Relaxed structures from a DFT study of Cu on Ga's site at the Ga core of the 30° Shockley partial in GaSb (F-43m)

They can include metastable forms and reference structures, such as a clean host or a free molecule. Learned potentials proposed many of the starting structures, and made any amorphous part.

The defect in the dipole's cell (CuGa287Sb288, charge -2), relaxed in r2SCAN:
576
Lattice="23.1983 -21.2788 1.0439 21.9976 21.2788 -0.9209 0 0 17.3492" pbc="T T T"
Sb 13.517 10.187 -0.388
Ga 31.077 11.063 -0.315
Sb 18.607 6.638 -0.197
Sb 26.136 6.617 -0.162
Ga 21.12 7.511 -0.162
Ga 28.634 7.496 -0.222
Sb 21.089 10.166 -0.177
Sb 28.594 10.15 -0.226
Ga 23.597 11.045 -0.171
Ga 16.044 11.061 -0.248
Sb 16.071 13.723 -0.224
Ga 26.094 14.586 -0.165
Sb 23.713 3.082 -0.074
Ga 18.675 3.985 -0.124
Ga 26.211 3.962 -0.103
Sb 23.594 13.702 -0.134
Ga 18.594 14.6 -0.144
Sb 26.122 17.243 -0.088
Sb 18.66 17.257 -0.062
Ga 21.182 18.153 -0.03
Sb 14.02 -0.479 0.15
Ga 23.833 0.428 0.056
Ga 16.462 0.452 0.059
Ga 14.036 -3.143 0.304
Ga 29.063 -3.098 0.262
Sb 31.691 -7.499 0.433
Sb 34.22 -3.874 0.429
Ga 11.609 -6.829 0.5
Ga 34.211 -6.552 0.538
Sb 11.628 -4.214 0.508
Sb 9.078 -7.582 0.639
Ga 6.609 -3.128 0.77
Ga 36.766 -3.022 0.917
Sb 6.653 -0.45 0.932
Ga 4.217 0.481 1.042
Sb 44.608 -0.46 1.18
Ga 42.129 0.439 1.229
Sb 4.565 3.123 1.301
Sb 36.924 -0.374 1.361
Ga 7.119 3.992 1.372
Sb 7.178 6.653 1.477
Ga 37.309 4.029 1.602
Sb 37.346 6.675 1.648
Ga 9.715 7.507 1.691
Sb 12.361 3.048 1.831
Sb 34.815 3.219 1.801
Ga 32.361 7.568 1.799
Sb 32.337 10.207 1.83
Ga 12.257 11.106 1.755
Sb 14.812 6.64 1.863
Sb 29.89 6.628 1.941
Sb 17.314 10.177 1.933
Sb 10.37 -0.672 2.003
Ga 14.867 3.981 1.95
Ga 29.962 3.968 1.999
Sb 22.378 6.623 2.017
Ga 17.332 7.519 1.958
Ga 24.882 7.499 2.007
Sb 24.845 10.154 1.994
Ga 27.345 11.033 1.951
Ga 19.83 11.054 1.99
Sb 19.844 13.711 2.026
Sb 27.333 13.686 1.984
Ga 22.354 14.595 2.046
Sb 32.503 -0.435 2.141
Sb 19.944 3.091 2.069
Sb 27.47 3.084 2.073
Ga 22.449 3.968 2.081
Sb 22.406 17.252 2.132
Ga 24.911 18.151 2.11
Sb 25.125 -0.456 2.223
Ga 20.097 0.442 2.244
Ga 27.618 0.428 2.185
Ga 22.755 -17.27 2.343
Sb 17.609 -0.449 2.289
Ga 12.737 0.441 2.263
Sb 20.255 -18.172 2.371
Sb 22.827 -14.614 2.426
Ga 25.336 -13.726 2.438
Ga 22.825 -6.643 2.44
Sb 22.767 -3.989 2.372
Ga 17.753 -3.102 2.396
Ga 25.271 -3.108 2.378
Ga 17.837 -13.72 2.488
Sb 17.846 -11.067 2.518
Sb 25.365 -11.068 2.471
Ga 20.343 -10.182 2.471
Ga 27.88 -10.184 2.518
Sb 20.324 -7.527 2.455
Sb 27.876 -7.526 2.493
Ga 15.312 -6.662 2.535
Sb 15.272 -4.007 2.482
Sb 30.355 -3.975 2.478
Ga 32.87 -3.046 2.534
Ga 30.393 -6.632 2.575
Ga 10.337 -3.262 2.614
Ga 34.803 0.705 2.648
Sb 32.941 -11.093 2.685
Ga 12.848 -10.225 2.66
Sb 12.833 -7.58 2.694
Sb 35.478 -7.497 2.741
Ga 7.826 -6.712 2.825
Sb 7.842 -4.069 2.884
Ga 38.012 -6.644 2.978
Ga 8.114 0.456 2.991
Sb 38.062 -3.985 3.058
Ga 40.612 -3.123 3.159
Sb 3.062 -0.46 3.217
Ga 0.589 0.453 3.279
Sb 40.888 -0.468 3.383
Ga 38.41 0.384 3.468
Sb 8.432 3.072 3.526
Sb 38.532 3.078 3.723
Ga 36.11 7.544 3.841
Ga 10.999 3.889 3.922
Sb 10.995 6.579 3.893
Ga 33.636 4.16 3.979
Sb 33.586 6.771 3.978
Ga 13.516 7.507 4.006
Sb 13.518 10.185 3.953
Ga 31.092 11.06 4.022
Sb 18.602 6.629 4.142
Ga 28.641 7.51 4.115
Sb 28.6 10.164 4.111
Ga 16.042 11.066 4.089
Sb 16.06 13.731 4.119
Sb 16.152 3.093 4.162
Sb 31.213 3.086 4.163
Ga 18.669 3.974 4.218
Ga 26.212 3.964 4.236
Sb 26.144 6.621 4.174
Ga 21.115 7.508 4.178
Sb 21.09 10.164 4.16
Ga 23.598 11.047 4.167
Sb 23.607 13.705 4.201
Ga 18.585 14.599 4.197
Ga 26.11 14.593 4.171
Sb 26.16 17.254 4.247
Ga 31.291 0.401 4.338
Sb 23.717 3.085 4.261
Sb 18.641 17.256 4.289
Ga 21.159 18.152 4.313
Sb 21.389 -0.452 4.4
Sb 28.811 -0.452 4.408
Ga 16.294 0.448 4.428
Ga 23.875 0.433 4.382
Sb 23.996 -18.161 4.505
Ga 26.515 -17.26 4.522
Ga 21.507 -3.104 4.531
Sb 13.793 -0.475 4.544
Ga 19.013 -17.282 4.562
Sb 19.076 -14.621 4.639
Sb 26.592 -14.603 4.611
Ga 21.573 -13.729 4.604
Sb 21.594 -11.07 4.637
Ga 24.099 -10.184 4.636
Sb 24.086 -7.528 4.618
Ga 19.071 -6.647 4.626
Ga 26.597 -6.648 4.647
Sb 19.016 -3.994 4.562
Sb 26.546 -3.994 4.57
Ga 14.009 -3.124 4.646
Ga 29.056 -3.097 4.614
Ga 29.116 -13.72 4.678
Sb 29.155 -11.057 4.702
Ga 16.599 -10.188 4.698
Sb 16.579 -7.537 4.689
Sb 14.116 -11.097 4.793
Ga 31.682 -10.17 4.826
Sb 31.698 -7.495 4.771
Ga 11.546 -6.652 4.847
Sb 34.247 -3.873 4.775
Ga 34.222 -6.555 4.872
Sb 11.523 -3.98 4.86
Sb 9.07 -7.57 4.978
Ga 6.67 -3.141 5.102
Ga 36.822 -3.074 5.238
Sb 6.924 -0.475 5.209
Ga 34.905 0.698 5.165
Ga 4.424 0.454 5.334
Sb 44.518 -0.457 5.541
Ga 42.037 0.444 5.618
Sb 4.593 3.113 5.628
Sb 37.198 -0.46 5.673
Ga 7.134 3.985 5.69
Sb 7.19 6.65 5.802
Ga 37.346 4.042 5.919
Sb 37.359 6.685 5.991
Ga 9.722 7.508 6.022
Sb 34.872 3.196 6.079
Ga 12.256 11.11 6.092
Sb 12.322 3.029 6.188
Sb 14.8 6.623 6.207
Ga 32.358 7.572 6.184
Sb 32.337 10.211 6.183
Ga 14.848 3.957 6.295
Ga 29.953 3.971 6.319
Sb 29.885 6.63 6.279
Ga 17.324 7.509 6.293
Ga 24.884 7.499 6.342
Sb 17.31 10.168 6.266
Sb 24.844 10.153 6.331
Ga 19.829 11.048 6.325
Ga 27.343 11.029 6.292
Sb 27.327 13.681 6.329
Sb 32.762 -0.369 6.445
Sb 19.95 3.091 6.405
Sb 27.463 3.083 6.413
Ga 22.453 3.969 6.418
Sb 22.38 6.623 6.352
Sb 19.846 13.705 6.359
Ga 22.356 14.594 6.377
Ga 24.918 18.158 6.433
Ga 20.123 0.442 6.543
Sb 22.413 17.252 6.457
Sb 17.643 -0.454 6.561
Sb 25.097 -0.458 6.583
Ga 27.58 0.428 6.572
Sb 20.242 -18.168 6.719
Ga 22.748 -17.268 6.686
Sb 22.766 -3.99 6.714
Ga 17.755 -3.107 6.72
Ga 25.269 -3.109 6.719
Sb 22.822 -14.611 6.766
Ga 17.848 -13.715 6.825
Ga 25.331 -13.716 6.778
Sb 25.366 -11.058 6.809
Ga 20.345 -10.18 6.812
Sb 20.322 -7.526 6.799
Sb 27.888 -7.513 6.83
Ga 22.823 -6.644 6.782
Sb 15.275 -4.013 6.801
Sb 30.385 -3.949 6.815
Ga 12.569 0.425 6.763
Sb 17.849 -11.063 6.859
Ga 27.884 -10.173 6.859
Ga 15.318 -6.667 6.86
Ga 30.409 -6.613 6.913
Ga 32.907 -3.006 6.871
Sb 32.943 -11.092 7.023
Ga 12.849 -10.23 6.96
Sb 12.837 -7.587 6.956
Sb 35.471 -7.492 7.087
Ga 10.307 -3.256 7.139
Ga 7.819 -6.721 7.172
Ga 38.005 -6.642 7.33
Sb 7.818 -4.082 7.26
Sb 38.046 -3.983 7.434
Ga 40.589 -3.115 7.511
Sb 3.111 -0.45 7.475
Ga 7.942 0.483 7.498
Ga 0.632 0.454 7.556
Sb 10.293 -0.664 7.752
Sb 40.786 -0.454 7.779
Ga 38.295 0.462 7.943
Sb 8.393 3.095 7.883
Sb 38.506 3.13 8.091
Sb 10.984 6.587 8.235
Ga 36.107 7.555 8.184
Ga 10.976 3.901 8.271
Ga 33.665 3.999 8.328
Sb 33.623 6.66 8.303
Ga 13.509 7.511 8.344
Sb 13.515 10.187 8.29
Sb 28.595 10.15 8.449
Ga 16.045 11.057 8.424
Ga 31.077 11.065 8.361
Sb 16.171 3.09 8.498
Sb 31.191 3.11 8.497
Sb 18.607 6.639 8.479
Sb 26.135 6.618 8.513
Ga 21.12 7.511 8.514
Ga 28.633 7.495 8.458
Sb 21.088 10.166 8.498
Ga 23.596 11.045 8.504
Sb 16.07 13.717 8.452
Sb 23.593 13.702 8.541
Ga 18.593 14.598 8.528
Ga 26.093 14.587 8.51
Ga 31.442 0.463 8.624
Sb 23.713 3.081 8.6
Ga 18.675 3.985 8.551
Ga 26.211 3.964 8.577
Sb 26.121 17.244 8.588
Sb 18.658 17.254 8.616
Ga 21.178 18.152 8.644
Sb 21.341 -0.451 8.75
Sb 28.929 -0.442 8.705
Ga 23.833 0.427 8.734
Ga 16.462 0.452 8.735
Sb 24.006 -18.162 8.835
Ga 26.525 -17.263 8.848
Sb 14.019 -0.479 8.825
Ga 19.006 -17.278 8.913
Sb 26.596 -14.605 8.939
Ga 21.571 -13.727 8.945
Sb 19.002 -3.989 8.901
Sb 26.56 -3.983 8.904
Ga 21.496 -3.104 8.869
Ga 29.075 -3.09 8.95
Sb 19.073 -14.617 8.983
Ga 29.122 -13.73 9.009
Sb 21.598 -11.069 8.975
Sb 29.156 -11.064 9.038
Ga 16.589 -10.19 9.038
Ga 24.103 -10.181 8.975
Sb 16.564 -7.536 9.03
Sb 24.094 -7.524 8.954
Ga 19.058 -6.644 8.965
Ga 26.605 -6.639 8.983
Ga 14.036 -3.143 8.979
Sb 14.093 -11.071 9.131
Sb 31.693 -7.494 9.114
Sb 34.24 -3.861 9.126
Ga 31.679 -10.169 9.163
Ga 11.61 -6.828 9.174
Ga 34.211 -6.541 9.216
Sb 11.627 -4.214 9.182
Sb 9.078 -7.581 9.314
Ga 6.608 -3.127 9.446
Ga 36.798 -2.994 9.597
Sb 6.652 -0.449 9.607
Ga 4.214 0.482 9.718
Sb 44.604 -0.46 9.849
Ga 42.124 0.437 9.916
Sb 36.89 -0.357 10.036
Sb 4.564 3.124 9.977
Ga 7.119 3.993 10.047
Sb 7.177 6.654 10.152
Ga 37.289 4.036 10.304
Sb 37.349 6.68 10.333
Ga 9.714 7.509 10.366
Ga 12.254 11.113 10.43
Sb 12.36 3.049 10.506
Sb 34.834 3.142 10.505
Sb 14.812 6.64 10.539
Ga 32.367 7.56 10.476
Sb 32.341 10.201 10.499
Ga 14.867 3.981 10.625
Sb 29.894 6.623 10.615
Ga 17.331 7.521 10.632
Sb 17.311 10.18 10.61
Ga 27.345 11.033 10.626
Sb 10.368 -0.672 10.679
Sb 19.945 3.092 10.744
Sb 27.473 3.082 10.746
Ga 29.967 3.961 10.697
Sb 22.378 6.623 10.691
Ga 24.883 7.499 10.683
Sb 24.845 10.154 10.669
Ga 19.829 11.054 10.664
Sb 19.84 13.711 10.702
Sb 27.333 13.686 10.658
Ga 22.35 14.596 10.721
Ga 22.45 3.968 10.756
Sb 22.402 17.253 10.807
Ga 24.907 18.151 10.785
Sb 25.141 -0.455 10.891
Sb 32.597 -0.398 10.864
Ga 12.736 0.441 10.938
Ga 20.098 0.442 10.918
Ga 27.639 0.426 10.862
Ga 22.753 -17.272 11.02
Sb 22.771 -3.988 11.045
Sb 17.61 -0.448 10.964
Sb 20.253 -18.173 11.055
Sb 22.826 -14.615 11.102
Ga 25.335 -13.726 11.114
Sb 25.364 -11.068 11.145
Ga 20.344 -10.18 11.146
Sb 20.326 -7.525 11.129
Ga 22.827 -6.642 11.114
Ga 17.753 -3.102 11.07
Ga 25.275 -3.107 11.052
Ga 17.837 -13.717 11.168
Sb 17.849 -11.064 11.194
Ga 27.878 -10.182 11.194
Sb 27.877 -7.525 11.167
Ga 15.312 -6.662 11.21
Sb 15.272 -4.007 11.156
Sb 30.368 -3.966 11.157
Ga 32.878 -3.017 11.225
Ga 12.849 -10.225 11.335
Ga 30.391 -6.623 11.255
Ga 10.337 -3.262 11.289
Sb 32.94 -11.091 11.361
Sb 12.834 -7.581 11.367
Sb 35.472 -7.488 11.422
Ga 7.826 -6.713 11.5
Sb 7.841 -4.069 11.559
Ga 38.01 -6.644 11.651
Sb 38.063 -3.992 11.737
Ga 8.113 0.456 11.667
Ga 34.904 0.691 11.683
Ga 40.607 -3.124 11.836
Sb 3.054 -0.459 11.891
Ga 0.579 0.451 11.956
Sb 40.883 -0.472 12.061
Ga 38.398 0.363 12.151
Sb 8.431 3.072 12.202
Sb 38.517 3.068 12.414
Ga 36.107 7.551 12.521
Ga 10.997 3.891 12.598
Sb 10.994 6.581 12.568
Sb 33.591 6.761 12.65
Sb 13.516 10.188 12.627
Ga 33.66 4.148 12.664
Ga 13.515 7.51 12.68
Ga 31.096 11.053 12.694
Sb 16.152 3.093 12.838
Sb 31.229 3.076 12.844
Sb 18.601 6.631 12.818
Sb 26.147 6.619 12.847
Ga 28.645 7.508 12.789
Sb 21.089 10.165 12.835
Sb 28.601 10.162 12.784
Ga 23.598 11.047 12.841
Ga 16.04 11.072 12.766
Sb 16.055 13.736 12.798
Ga 26.109 14.593 12.845
Sb 23.72 3.085 12.934
Ga 18.669 3.975 12.892
Ga 26.216 3.962 12.91
Ga 21.115 7.508 12.852
Sb 23.605 13.705 12.876
Ga 18.581 14.6 12.873
Sb 26.158 17.253 12.921
Ga 23.884 0.432 13.05
Sb 18.637 17.255 12.965
Ga 21.155 18.152 12.989
Sb 21.395 -0.45 13.072
Sb 28.837 -0.451 13.079
Ga 16.294 0.448 13.103
Ga 31.333 0.389 13.055
Sb 23.993 -18.163 13.181
Ga 18.99 -17.286 13.242
Ga 26.512 -17.261 13.197
Sb 19.018 -3.992 13.236
Sb 26.546 -3.995 13.242
Ga 21.51 -3.103 13.204
Sb 13.793 -0.474 13.219
Sb 19.074 -14.624 13.317
Sb 26.59 -14.605 13.286
Ga 21.569 -13.731 13.279
Sb 21.593 -11.072 13.312
Ga 24.097 -10.186 13.31
Sb 24.085 -7.53 13.292
Ga 19.073 -6.645 13.3
Ga 26.595 -6.65 13.32
Ga 14.009 -3.124 13.32
Ga 29.055 -3.096 13.288
Ga 29.113 -13.721 13.353
Sb 29.153 -11.058 13.377
Ga 16.601 -10.185 13.374
Sb 16.581 -7.534 13.363
Sb 31.697 -7.494 13.447
Sb 14.117 -11.092 13.468
Ga 31.679 -10.167 13.501
Ga 11.547 -6.653 13.521
Ga 34.212 -6.528 13.548
Sb 11.523 -3.982 13.535
Sb 34.249 -3.852 13.464
Sb 9.072 -7.576 13.651
Ga 6.669 -3.142 13.776
Ga 36.835 -3.032 13.903
Sb 6.919 -0.475 13.884
Ga 4.418 0.453 14.009
Cu 34.868 0.686 14.096
Sb 44.511 -0.459 14.221
Sb 37.068 -0.423 14.295
Ga 42.028 0.438 14.296
Sb 4.591 3.112 14.302
Ga 7.132 3.985 14.365
Sb 7.189 6.649 14.476
Ga 37.281 4.043 14.59
Sb 34.853 3.103 14.736
Sb 37.357 6.685 14.664
Ga 9.72 7.509 14.697
Ga 12.255 11.115 14.766
Sb 12.321 3.03 14.863
Sb 14.799 6.624 14.881
Ga 32.362 7.567 14.852
Sb 17.308 10.172 14.943
Sb 32.338 10.207 14.857
Ga 14.847 3.957 14.97
Ga 29.958 3.968 14.986
Sb 22.381 6.623 15.026
Sb 29.887 6.629 14.953
Ga 17.322 7.511 14.969
Ga 24.886 7.497 15.014
Sb 24.845 10.152 15.005
Ga 19.828 11.049 15
Ga 27.344 11.028 14.965
Sb 19.844 13.706 15.034
Sb 27.327 13.68 15.003
Sb 19.951 3.092 15.079
Sb 27.467 3.082 15.086
Ga 22.454 3.968 15.091
Ga 22.355 14.594 15.052
Sb 22.412 17.252 15.131
Ga 24.918 18.157 15.108
Sb 17.645 -0.453 15.234
Sb 32.82 -0.345 15.156
Ga 20.126 0.442 15.214
Ga 27.582 0.425 15.226
Sb 25.098 -0.458 15.255
Sb 20.236 -18.172 15.392
Ga 22.74 -17.272 15.361
Sb 22.818 -14.615 15.441
Sb 22.767 -3.989 15.388
Ga 17.756 -3.106 15.394
Ga 25.27 -3.109 15.39
Ga 12.569 0.425 15.438
Ga 17.841 -13.711 15.498
Ga 25.326 -13.722 15.453
Sb 17.851 -11.059 15.534
Sb 25.361 -11.065 15.483
Ga 20.346 -10.177 15.486
Ga 27.877 -10.182 15.533
Sb 20.324 -7.523 15.474
Sb 27.878 -7.525 15.504
Ga 15.318 -6.666 15.535
Ga 22.825 -6.643 15.455
Sb 15.275 -4.011 15.476
Sb 30.372 -3.968 15.485
Ga 32.867 -2.967 15.538
Ga 12.848 -10.228 15.635
Sb 12.837 -7.586 15.632
Ga 30.395 -6.624 15.584
Sb 32.943 -11.092 15.695
Sb 35.47 -7.487 15.754
Ga 7.82 -6.725 15.844
Ga 10.307 -3.258 15.813
Sb 7.818 -4.085 15.933
Ga 37.999 -6.626 16.009
Sb 38.042 -3.967 16.099
Ga 40.587 -3.109 16.187
Sb 3.11 -0.451 16.151
Ga 0.631 0.453 16.231
Ga 7.94 0.482 16.172
Sb 10.292 -0.665 16.425
Sb 40.771 -0.451 16.462
Ga 38.256 0.44 16.515
Sb 8.392 3.095 16.557
Sb 38.491 3.112 16.736
Ga 36.101 7.558 16.848
Ga 10.975 3.902 16.948
Ga 33.664 4.012 16.91
Sb 10.984 6.587 16.909
Sb 33.616 6.669 16.985
Ga 13.509 7.511 17.018
Ga 31.387 0.445 17.214
Sb 16.171 3.09 17.173
Sb 31.195 3.106 17.164
Sb 21.34 -0.451 17.425
Sb 28.893 -0.448 17.384
Sb 24.005 -18.163 17.508
Ga 26.524 -17.264 17.522
Ga 21.497 -3.103 17.543
Ga 18.989 -17.285 17.581
Sb 26.596 -14.607 17.613
Ga 21.566 -13.732 17.619
Sb 21.595 -11.072 17.649
Ga 24.1 -10.184 17.649
Sb 24.091 -7.528 17.63
Ga 19.058 -6.643 17.64
Sb 19.002 -3.988 17.576
Sb 26.551 -3.989 17.58
Sb 19.068 -14.622 17.653
Ga 29.121 -13.732 17.683
Sb 29.155 -11.066 17.711
Ga 16.588 -10.188 17.711
Sb 16.564 -7.534 17.705
Ga 26.601 -6.645 17.656
Sb 14.093 -11.069 17.807
Ga 31.679 -10.173 17.836
